compound  space group  functional  result
Nb4Bi5NaO18  Cm  r2SCAN  per-atom electron population of the occupied Bi(6s) states 1.8; Bi 6s-band center vs. VBM (occupied states) -7.83 eV; per-atom electron population of the occupied Bi(6p) states 1.3; Bi 6p-band center vs. VBM (occupied states) -3.32 eV; per-atom electron population of the occupied Nb(4d) states 2.5; Nb 4d-band center vs. VBM (occupied states) -3.69 eV
double perovskite MnNiEu2O6  -  r²SCAN+U  per-atom electron population of the occupied Eu(5d) states 1.1; Eu 5d-band center vs. VBM (occupied states) -3.38 eV; per-atom electron population of the occupied Eu(4f) states 6.2; Eu 4f-band center vs. VBM (occupied states) -1.17 eV; per-atom electron population of the occupied Ni(3d) states 8.2; Ni 3d-band center vs. VBM (occupied states) -2.97 eV
Ni5TbGe3  Pnma  r2SCAN  mean Bader effective charge QB of Tb 1.61 e; mean Bader effective charge QB of Ni -0.20 e; mean Bader effective charge QB of Ge -0.21 e
UO5As  C2/c  r²SCAN+U  formation energy -2.47 eV per atom
InRu4Zr5  P4/mmm  r2SCAN  average interband ε₂ between 800 and 2500 nm 47
ZnRh3Sr4  Pmm2  r2SCAN  B0 41 GPa
TiV(PO4)2  P1  r²SCAN+U  Js 0.079 T
LuGe2  Cmcm  r2SCAN  elastic stiffness constant C11 148 GPa; elastic stiffness constant C12 61.8 GPa; elastic stiffness constant C13 56.2 GPa; elastic stiffness constant C22 91.1 GPa; elastic stiffness constant C23 53.6 GPa; elastic stiffness constant C33 178 GPa